DFT results

DFT-r2SCAN run on Ga3NiMn (P3m1, trigonal) finished: bulk modulus = 104 GPa
r²SCAN+rVV10 run on Ti2Rb2O5 (C2/m, monoclinic) finished: bulk modulus = 70 GPa
DFT-r2SCAN run on Ni2SiO4 (Fd-3m, cubic) finished: bulk modulus = 226 GPa [experiment: bulk modulus 233 GPa (ringwoodite (spinel), anhydrous, from compression, K' fixed at 4.8)]
DFT-r2SCAN run on Hf2GeO2 (P-3m1, trigonal) finished: bulk modulus = 179 GPa
DFT-PBE run on tetragonal BeSO4 finished: bulk modulus = 33 GPa
r²SCAN+rVV10 run on Zn2Cd2CsSb3 (P6_3/mmc, hexagonal) finished: bulk modulus = 35 GPa
DFT-r2SCAN run on GdBeSi (I41md) finished: bulk modulus = 94 GPa
r²SCAN+rVV10 run on V2O5 (P2_1/m, monoclinic) finished: bulk modulus = 53 GPa [experiment: V2O5 (Pmmn): bulk modulus 50 GPa]
DFT-r2SCAN run on TaNiB2 (Pnma) finished: bulk modulus = 295 GPa
DFT-r2SCAN run on Ga2Eu (Cmmm, orthorhombic) finished: bulk modulus = 52 GPa
DFT-r2SCAN run on PbCdTi2O6 (R-3) finished: bulk modulus = 43 GPa
r²SCAN+rVV10 run on Li2EuPb (Fm-3m) finished: bulk modulus = 34 GPa
DFT-r2SCAN run on delafossite FeAgO2 (R-3m, rhombohedral) finished: bulk modulus = 148 GPa
DFT-r2SCAN run on Mg7Gd (Fm-3m, cubic) finished: bulk modulus = 38 GPa
DFT-r2SCAN run on NiPbO3 (R3c, rhombohedral) finished: bulk modulus = 149 GPa
r²SCAN+rVV10 run on Mo2LiO4 (P-1, triclinic) finished: bulk modulus = 110 GPa